At the optB88-vdW//r2SCAN+rVV10 level, the reaction Ru(tmm)(CO)3 → Ru(tmm)(CO)2* + CO (Ru(tmm)(CO)3 = tricarbonyl(trimethylenemethane)ruthenium) on wurtzite-type CoO(0001) surface with a bridging OH coverage of 5.7 nm⁻² (model of the native oxide of Co) (1.40 nm² cell) (remark: not checked against measurements; this method nearly closes the oxide's gap) shows an E(adsorbed products) − E(separated reactants) of 0.10 eV, a ΔE_r for non-interacting reactants going to non-interacting products of 0.51 eV and a desorption energy E_des of the gas-phase product of 0.41 eV.
According to transition-state theory on r2SCAN+rVV10, the reaction O-H* + Hf(NMe2)4 → O-Hf(NMe2)3* + HNMe2 (Hf(NMe2)4 = tetrakis(dimethylamido)hafnium) at a full inhibitor layer of trimethoxy(propyl)silane (bound by Si(nPr)(OMe)3 + H* → SiC5H13O2* + CH4O; 1.6 per nm²), less one molecule per cell, on a-Ta2O5 (4.7 OH/nm²) (1.27 nm² cell, gas at 10 Pa) (remark: not checked against measurements; one patch of a glass that a learned potential made; the slab has a lower form; with estimated vibrations) has an Arrhenius desorption energy E_des of the gaseous product, T = 250 °C of 0.70 eV, a log10 of the frequency factor for desorption of the gaseous product in s⁻¹ at 250 °C of 18.3 and a lg(k_des/s⁻¹) for gaseous product desorption, T = 250 °C of 11.5.